First-principles data

SnCl2F (I4/mmm); HSE06+BSE; ground-state direct-exciton binding energy 0.867 eV; photon energy of the first optically allowed exciton resonance 2.441 eV
K4InBrCl4 (Cm), +1.2% (001) biaxial strain; HSE06; calculated band gap 4.07 eV
CuHg2AlTe4 (Pmn21); GW (G₀W₀@HSE06); calculated Eg (direct) 0.905 eV; median photon energy hν for optical transitions 4.087 eV
U2SbN2 (P-3m1); HSE06; average DOS within approximately ±0.2 eV of the Fermi level 0.445 states/eV per atom; spin polarization near EF 70.84 %; maximum spin magnetic moment on a single atom 1.409 μ_B